Calculated properties

At the harmonic transition-state theory on rev-vdW-DF2 level, (CH3)2NNH2* → CH3N(CH2)NH2* + H* on Ru(0001) with 3.1 Me-amd per nm² (1.59 nm² cell, Me-amd: N,N'-dimethylacetamidinate) (remark: this method missed its lab check on clean surfaces' barriers; any barrier to entering the layer is left out; may be too fast, as any rise to the separated fragments isn't counted) shows a log10 of the reactive sticking coefficient at 300 °C, neglecting site blocking by the layer of -6.2.
According to RPBE//r²SCAN+rVV10, the etch step *Al + *OH + HF(g) + H2O(g) → *Al-F + H2O(g) + H2O(g) (HF turning OH into H2O, with H2O as the proton's relay) on Al2O3(1-102) (α phase) with a hydroxylated surface of 4.1 terminal and 4.1 bridging OH per square nanometre (A_cell = 1.22 nm²) (remark: not checked against measurements) has an energy change on co-adsorbing the two unreacted molecules (negative means bound) of -1.55 eV, a ΣE(isolated products) − ΣE(isolated reactants) of -0.62 eV, an energy change on forming the adsorbed products from the separated reactants of -2.73 eV and a combined desorption energy of the two volatile products of 2.11 eV.
At the PBEsol on HSE06 geometries level, a W_Hf-Mg_Hf pair in monoclinic HfO2 [P2_1/c, #14] (charge -2, spin 1, about C1 symmetry, nucleus: Mg with 6 O at 2.03 to 2.25 Å, part of the defect, 3.16 Å from the atom with the most spin) (remark: the isotropic part lacks core polarization) shows an isotropic HFCC of magnesium-25 of -1.16 MHz and an anisotropic ²⁵Mg hyperfine coupling constant b (A∥ = a + 2b) of -0.14 MHz.
According to r²SCAN on r²SCAN+rVV10 geometries, a freestanding ZrO2 membrane with (101) faces and 6 cation layers, derived from the tetragonal P42/nmc polymorph (indexed on a 3.6 × 3.6 × 5.2 Å cell, with 2 H2O taken up on each face, doped with 2 La for Zr and 1 O vacancy per 45 Å² cell, dopants in the second cation layer) (remark: not checked against measurements; includes a lasting rearrangement of the host) has a La dissolution energy from hexagonal-phase La2O3, with monoclinic ZrO2 as by-product of -0.117 eV per La.
At the PW6B95-D3(BJ)//ωB97X-D3(BJ) level, the gas-phase reaction between RhH(CO)4 and atomic O yielding Rh(CO)4 and OH by abstraction (remark: the same calculation in ωB97M-V missed its lab check on transition metals' reaction enthalpies) shows a heat of reaction ΔH at 298 K of -153.2 kJ mol⁻¹.
At the harmonic transition-state theory on RPBE//rev-vdW-DF2 level, the reaction Al(N(CH3)2)2F* → Al(N(CH3)2)F* + N(CH3)2* on Al-terminated D023-ZrAl3(110) shows a decadic logarithm of the forward rate coefficient in s⁻¹ at 200 °C of 5.4, a decadic logarithm of the forward rate coefficient in s⁻¹ at 300 °C of 6.8, a decadic logarithm of the forward rate coefficient in s⁻¹ at 400 °C of 7.8, a 300 °C reverse rate constant per site at unit coverages, log10(k/s⁻¹) of 3.8 and a log₁₀ of the surface reaction probability per collision from the gas phase at 300 °C of 0.0.
According to r2SCAN, vanadium incorporated on the silicon sublattice next to aluminum incorporated on the silicon sublattice in 4H-SiC [P6_3mc, #186] (4H, 0 charge state, two Si sites coordinated by 4 C (1.89–1.90 Å) and by 4 C (1.88–1.89 Å) respectively) has an average Bader charge of 4 Si atoms 4.1 Å from the defect center of 2.73 e, an atoms-in-molecules (AIM) charge of one carbon atom 4.5 Å from the defect's center of -2.73 e and an atoms-in-molecules (AIM) charge of one silicon atom 4.6 Å from the defect's center of 2.73 e.
According to LC-ωPBE-D3(BJ)/SMD//B3LYP-D4, the aqueous cleavage of the Si-B bond of SiH2(OH)-BH3⁻ (a cluster model of boron-doped silicon) by OH⁻ with N(CH3)4⁺ (3 further explicit waters, etchant at 1 mol/L, its parts already together, direct path with no adduct) (remark: this method missed its lab check; the change with temperature is unreliable) has a log10 of the per-bond transition state theory rate in s⁻¹ at 80 °C with 1 M preformed etchant complex of -9.4.
At the LC-ωPBE-D3(BJ)/SMD//B3LYP-D4 level, the aqueous cleavage of the Si-O bond of Si-OH at a bridgehead of the cage Si(OSiH2O)3SiH (a cluster model of SiO2) by water (helped by H3PO4) (3 further explicit waters, etchant at 1 mol/L, associative path) (remark: this method missed its lab check; the change with temperature is unreliable) shows a log10 of the Eyring rate constant per bond (s⁻¹) at 80 °C and 1 M etchant of 0.2 and a log10 of the Eyring rate constant per bond (s⁻¹) at 160 °C and 1 M etchant of 0.3.
According to r²SCAN-D4/SMD//B3LYP-D4, the aqueous oxidation of the Ge-Ge bond of GeH(GeH3)(OH)-GeH3 (a cluster model of germanium) by H2O2 with HF (3 further explicit waters, etchant at 1 mol/L, its parts already together, multistep oxidation) (remark: this method missed its lab check) has a complexation free energy at 25 °C (reactant complex minus separated reactants) of 10.6 kJ mol⁻¹, a Gibbs free energy change for forming the intermediate adduct from the separated reactants at 25 °C of 23.6 kJ mol⁻¹, a TS2 free energy relative to the sum of the isolated reactants (Ge-O forms as Ge-Ge and O-O break with H transfer, T = 25 °C) of 92.9 kJ mol⁻¹ and a Gibbs free energy of the product complex relative to the separated reactants at 25 °C of -360.5 kJ mol⁻¹.
According to transition-state theory with Eckart tunneling on PBE0-D3(BJ)//ωB97X-D3(BJ), the protolytic elimination of H2 from SiH2ClN(CH3)2 + HCl to form SiHCl2N(CH3)2 in the gas phase (remark: the same calculation in ωB97M-V missed its lab check on rates) has a log₁₀ of the second-order rate constant (cm³ molecule⁻¹ s⁻¹) in the infinite-pressure limit at 100 °C of -29.3, a log₁₀ of the second-order rate constant (cm³ molecule⁻¹ s⁻¹) in the infinite-pressure limit at 200 °C of -25.8, a log₁₀ of the second-order rate constant (cm³ molecule⁻¹ s⁻¹) in the infinite-pressure limit at 300 °C of -23.5 and a log₁₀ of the second-order rate constant (cm³ molecule⁻¹ s⁻¹) in the infinite-pressure limit at 400 °C of -21.9.
At the r²SCAN+rVV10 level, Mg/Ti co-substituted GaN in the layered hexagonal phase, kept flat, with cation-site fractions of 8.33% and 8.33%, respectively (εxx = εyy = -2% referred to the wurtzite phase's (0001) plane, one SQS realization, Ga40Mg4Ti4N48) (remark: not checked against measurements) shows an energy relative to the wurtzite film of 574.0 meV per formula unit.
At the r²SCAN on HSE06 geometries level, a Fe_Ga-Cd_Ga pair in hexagonal GaN (charge -1, spin 5/2, about Cs symmetry, nucleus: Ga with 4 N at 1.94 to 1.95 Å, 3.17 Å from the atom with the most spin, mean of 2 alike, the higher in isotropic coupling's size of 2 such) (remark: the isotropic part lacks core polarization; in a test radical the isotropic part was over 25% off the all-electron value) shows an A_iso(⁶⁹Ga) of 7.48 MHz and a ⁶⁹Ga anisotropic hyperfine parameter b (A∥ = a + 2b) of 0.90 MHz.
At the rev-vdW-DF2 level, W(CO)4(a) → W(CO)3(a) + CO(a) on the tungsten (110) surface shows a d(W–O) at the transition state for the bond being cleaved of 2.41 Å, a ν‡ (magnitude of the imaginary frequency, fixed slab) of 32 1/cm, a net charge on the adsorbate at the saddle point (Bader partitioning) of -2.00 e and a ZPE correction to the forward barrier of 0.00 eV.
At the r²SCAN molecular dynamics level, the recoil ejection of GeHSiCl3 from the surface of H-passivated Si0.5Ge0.5(100)-2×1 (one H on every dimer atom) after an uptake of 3.3 HCl/nm² (9.963 eV outward normal kick, whole GeHSiCl3 moiety, anchored by 1 Ge-Ge and 1 Ge-Si back-bonds, Ge 3.46 Å below the highest atom, 1.22 nm² cell, 0 K, 1 trajectory) shows a GeHSiCl3 restoring force (t = 178.99 fs) of 0.15 eV/Å.
At the G0W0@ωB97X-D3(BJ)//ωB97X-D3(BJ) level, gaseous IrCp(CO)(N2) (name: carbonyl(cyclopentadienyl)(dinitrogen)iridium) (remark: not checked against measurements) shows an EB of occupied level 19 (numbered from the HOMO, degenerate levels grouped) of 23.1 eV, an EB of occupied level 20 (numbered from the HOMO, degenerate levels grouped) of 27.6 eV, an EB of occupied level 21 (numbered from the HOMO, degenerate levels grouped) of 33.6 eV and an EB of occupied level 22 (numbered from the HOMO, degenerate levels grouped) of 34.2 eV.